{"compound": "β-PbF2(111) slab", "system": "reaction Pb* + pyridine(g) → Pb(py)* (py = pyridine) at a top Pb atom (originally bonded to 7 F), A = 1.35 nm² per surface cell", "method": "rev-vdW-DF2//r2SCAN+rVV10", "remark": "not checked against measurements", "ΔE of ligand uptake [eV]": -0.54}
{"compound": "W(110) with an adatom", "system": "reaction W(CO)4* + CO(g) → W(CO)5* at the added W atom (originally bonded to 4 W), 1.77 nm² cell", "method": "RPBE//r2SCAN+rVV10", "remark": "not checked against measurements; a state may be metastable", "ΔE of ligand uptake [eV]": -0.70}
{"compound": "(-111)-oriented HfF4 surface", "system": "reaction HfCl2* + F* + HCl(g) → HfCl3* + HF(g) at a top Hf atom (originally bonded to 6 F), A = 1.78 nm² per surface cell", "method": "r2SCAN+rVV10", "remark": "not checked against measurements; a state may be metastable", "ΔE of ligand uptake [eV]": 0.53}
{"compound": "amorphous-phase HfOF2", "system": "reaction Hf(NMe2)2* + F* + Ga(NMe2)3(g) → Hf(NMe2)3* + GaF(NMe2)2(g) at a top Hf atom (originally bonded to 6 F), A = 1.39 nm² per surface cell", "method": "HSE06-D3(BJ)//r2SCAN+rVV10", "remark": "not checked against measurements; one site of one small amorphous model", "ΔE of ligand uptake [eV]": 0.42}
{"compound": "amorphous-phase HfF4", "system": "reaction Hf(C2H5)3* + F* + Zn(C2H5)2(g) → Hf(C2H5)4* + ZnF(C2H5)(g) at a top Hf atom (originally bonded to 6 F), A = 1.39 nm² per surface cell", "method": "rev-vdW-DF2//r2SCAN+rVV10", "remark": "not checked against measurements; one site of one small amorphous model", "ΔE of ligand uptake [eV]": 2.09}
{"compound": "(10-10)-oriented LaCl3 surface", "system": "reaction La(SCH3)* + Cl* + CH3SH(g) → La(SCH3)2* + HCl(g) at a top La atom (originally bonded to 8 Cl), A = 1.96 nm² per surface cell", "method": "r2SCAN+rVV10", "remark": "not checked against measurements", "ΔE of ligand uptake [eV]": 0.44}
{"compound": "(010)-oriented YF3 surface", "system": "reaction YI* + F* + SiI4(g) → YI2* + SiFI3(g) at a top Y atom (originally bonded to 8 F), A = 1.66 nm² per surface cell", "method": "r2SCAN+rVV10", "remark": "not checked against measurements", "ΔE of ligand uptake [eV]": -0.38}
{"compound": "GaF3(01-12) + 1 GaF3 unit", "system": "reaction GaBr* + F* + HBr(g) → GaBr2* + HF(g) at the added Ga atom (originally bonded to 6 F), A = 2.01 nm² per surface cell", "method": "HSE06-D3(BJ)//r2SCAN+rVV10", "remark": "not checked against measurements; a state may be metastable", "ΔE of ligand uptake [eV]": -0.45}